{"formula": "La₂Ni₄GeP₃", "sg": "P4̄m2", "xc": "r²SCAN", "total e–ph coupling constant": 0.61, "relative contribution of the three lowest phonon branches to λ [%]": 37, "superconducting transition temperature [K]": 2.5, "anisotropic Tc [K]": 4.2, "McMillan Tc [K]": 2.8, "superconducting transition temperature from the Allen–Dynes formula [K]": 2.9}
{"formula": "Pt₅AgP", "sg": "P4/mmm", "xc": "PBEsol+SOC", "total e–ph coupling constant": 0.48, "relative contribution of the three lowest phonon branches to λ [%]": 29, "superconducting transition temperature [K]": 0.68, "anisotropic Tc [K]": 0.77, "McMillan Tc [K]": 0.78, "superconducting transition temperature from the Allen–Dynes formula [K]": 0.79}
{"formula": "monoclinic Nb₆C₅", "xc": "r²SCAN", "total e–ph coupling constant": 0.54, "relative contribution of the three lowest phonon branches to λ [%]": 14, "superconducting transition temperature [K]": 3.4, "anisotropic Tc [K]": 3.7, "McMillan Tc [K]": 4.0, "superconducting transition temperature from the Allen–Dynes formula [K]": 4.1, "lab value": "Nb6C5 (phase not stated): superconducting temperature 8.3 K (ordered NbC0.83, annealed)"}
{"formula": "tau-boride Ti₃Ni₂₀B₆", "xc": "r²SCAN", "total e–ph coupling constant": 0.30, "relative contribution of the three lowest phonon branches to λ [%]": 6, "superconducting transition temperature [K]": 0.00, "anisotropic Tc [K]": 0.00, "electronic heat capacity coefficient renormalised by electron-phonon coupling [mJ/(K² mol of formula units)]": 71, "DOS at EF summed over both spin channels [per eV per atom]": 0.80}
{"formula": "Y₃Ni₂Ga₇", "sg": "Cmmm", "xc": "r²SCAN", "total e–ph coupling constant": 0.49, "relative contribution of the three lowest phonon branches to λ [%]": 23, "superconducting transition temperature [K]": 0.91, "anisotropic Tc [K]": 1.1, "McMillan Tc [K]": 1.0, "superconducting transition temperature from the Allen–Dynes formula [K]": 1.0}
{"formula": "Y₂Au₃GaAl₄", "sg": "P4̄m2", "xc": "PBEsol+SOC", "total e–ph coupling constant": 0.42, "relative contribution of the three lowest phonon branches to λ [%]": 28, "superconducting transition temperature [K]": 0.29, "anisotropic Tc [K]": 0.32, "McMillan Tc [K]": 0.36, "superconducting transition temperature from the Allen–Dynes formula [K]": 0.37}
{"formula": "Zr₃ZnC", "sg": "Cmcm", "xc": "r²SCAN", "total e–ph coupling constant": 0.47, "relative contribution of the three lowest phonon branches to λ [%]": 35, "superconducting transition temperature [K]": 0.87, "anisotropic Tc [K]": 0.99, "McMillan Tc [K]": 0.99, "superconducting transition temperature from the Allen–Dynes formula [K]": 1.0}
{"formula": "Heusler Ni₂TiAl", "xc": "r²SCAN", "total e–ph coupling constant": 0.62, "relative contribution of the three lowest phonon branches to λ [%]": 64, "superconducting transition temperature [K]": 2.8, "anisotropic Tc [K]": 3.1, "McMillan Tc [K]": 3.0, "superconducting transition temperature from the Allen–Dynes formula [K]": 3.1}
{"formula": "δ-Ni₂Al₃", "sg": "P3̄m1", "xc": "r²SCAN", "total e–ph coupling constant": 0.13, "relative contribution of the three lowest phonon branches to λ [%]": 24, "superconducting transition temperature [K]": 0.00, "anisotropic Tc [K]": 0.00, "electronic heat capacity coefficient renormalised by electron-phonon coupling [mJ/(K² mol of formula units)]": 3.2, "DOS at EF summed over both spin channels [per eV per atom]": 0.24}
{"formula": "CsCl-type YTl", "sg": "Pm-3m", "xc": "PBEsol+SOC", "total e–ph coupling constant": 0.31, "relative contribution of the three lowest phonon branches to λ [%]": 68, "superconducting transition temperature [K]": 0.00, "anisotropic Tc [K]": 0.25, "electronic heat capacity coefficient renormalised by electron-phonon coupling [mJ/(K² mol of formula units)]": 5.1, "DOS at EF summed over both spin channels [per eV per atom]": 0.82}
{"formula": "HfGeS", "sg": "P4/nmm", "xc": "PBEsol+SOC", "total e–ph coupling constant": 0.17, "relative contribution of the three lowest phonon branches to λ [%]": 23, "superconducting transition temperature [K]": 0.00, "anisotropic Tc [K]": 0.00, "electronic heat capacity coefficient renormalised by electron-phonon coupling [mJ/(K² mol of formula units)]": 1.4, "DOS at EF summed over both spin channels [per eV per atom]": 0.17}
{"formula": "MoRhP", "sg": "Pnma", "xc": "r²SCAN", "total e–ph coupling constant": 0.30, "relative contribution of the three lowest phonon branches to λ [%]": 19, "superconducting transition temperature [K]": 0.00, "anisotropic Tc [K]": 0.00, "electronic heat capacity coefficient renormalised by electron-phonon coupling [mJ/(K² mol of formula units)]": 3.1, "DOS at EF summed over both spin channels [per eV per atom]": 0.33}
{"formula": "beta-MoGe2", "sg": "I4/mmm", "xc": "r²SCAN", "total e–ph coupling constant": 0.11, "relative contribution of the three lowest phonon branches to λ [%]": 25, "superconducting transition temperature [K]": 0.00, "anisotropic Tc [K]": 0.00, "electronic heat capacity coefficient renormalised by electron-phonon coupling [mJ/(K² mol of formula units)]": 0.77, "DOS at EF summed over both spin channels [per eV per atom]": 0.10}
{"formula": "C40 NbSi2", "sg": "P6222", "xc": "r²SCAN", "total e–ph coupling constant": 0.36, "relative contribution of the three lowest phonon branches to λ [%]": 23, "superconducting transition temperature [K]": 0.22, "anisotropic Tc [K]": 0.24, "McMillan Tc [K]": 0.25, "superconducting transition temperature from the Allen–Dynes formula [K]": 0.25, "lab value": "superconducting temperature 0.13 K"}
{"formula": "TiS", "sg": "P63/mmc", "xc": "r²SCAN", "total e–ph coupling constant": 0.56, "relative contribution of the three lowest phonon branches to λ [%]": 59, "superconducting transition temperature [K]": 2.7, "anisotropic Tc [K]": 3.2, "McMillan Tc [K]": 3.1, "superconducting transition temperature from the Allen–Dynes formula [K]": 3.2}
{"formula": "LaMg₄Ga₃", "sg": "P4/mmm", "xc": "r²SCAN", "total e–ph coupling constant": 0.26, "relative contribution of the three lowest phonon branches to λ [%]": 21, "superconducting transition temperature [K]": 0.00, "anisotropic Tc [K]": 0.00, "electronic heat capacity coefficient renormalised by electron-phonon coupling [mJ/(K² mol of formula units)]": 7.5, "DOS at EF summed over both spin channels [per eV per atom]": 0.32}